Computed values

Calculations on As at the Σ17 (530)/[001] STGB of body-centered cubic Mo (0.87 nm² per solute atom) with r2SCAN (remark: this method missed its lab check) yield a segregation energy at the preferred site with respect to the substitutional position in bulk Mo (negative = exothermic) of -1.03 eV.